DFT results

At the transition-state theory on RPBE//r2SCAN+rVV10 level, the etch step (*CH2)(*O)2SiF + HF(g) + H2O(g) → (*O)2SiF2 + *CH3 + H2O(g) (HF breaking the Si-C back bond, with H2O as the proton's relay; CH2 in place of one of the site's O neighbours) on OH-terminated α-cristobalite SiO2(101) (4.9 single silanols/nm²) (1.63 nm² surface cell) (remark: r2SCAN+rVV10 missed its lab check on barriers) shows a base-10 logarithm of the forward rate constant in s⁻¹ at 25 °C, with the adsorbed state as the initial state of -31.1, a base-10 logarithm of the forward rate constant in s⁻¹ at 250 °C, with the adsorbed state as the initial state of -12.8 and a base-10 logarithm of the forward rate constant in s⁻¹ at 600 °C, with the adsorbed state as the initial state of -3.0. According to r2SCAN ΔSCF, a Ga atom (with a share of the trapped electrons; neighbours O at 1.86, 1.87 and 1.88 Å; nearest metal Zn at 2.54 Å; 1.76 Å from the defect) at an O vacancy (charge 0; the missing O was bonded to 2 Ga and 1 Zn; nearest metals Zn at 1.6 Å, Ga at 1.8 Å, Ga at 1.8 Å, Zn at 3.2 Å and In at 3.4 Å) in amorphous InGaZnO4 quenched at 270 K/ps (remark: not checked against measurements; a learned potential made the glass) has a Ga 2p chemical shift in binding energy, referenced to the average of all Ga sites in the defect-free film of -0.25 eV.